According to GGA-PBEsol, ordered Mg$_{0.2}$Cd$_{0.2}$Zn$_{0.6}$S (space group R3m, no. 160) has a conduction-band effective mass of 0.17 m_e.
At the GGA-PBEsol level, ordered In$_{0.6}$Al$_{0.4}$Sb (space group I-4m2, no. 119) shows a mass density of 5.161 g/cm³, a mean distance to the closest neighbouring atom of 2.748 Å, an a-axis length of 4.513 Å, a cell parameter along the c axis of 31.82 Å and a ⟨d⟩ from the Sb site to its 4 NNs of 2.762 Å.
At the r²SCAN level, ordered Ta$_{0.5}$Nb$_{0.5}$P (space group Pmm2, no. 25) (ordered Pmm2 structure with 25% unlike-atom pairs) shows a ΔE$_f$ of -1.06 eV/atom.
At the GGA-PBEsol level, ordered Ga$_{0.75}$Al$_{0.25}$N (space group Cm, no. 8) (ε = +3% along [001], all other strain components zero) shows a conduction-band effective mass of 0.19 m_e.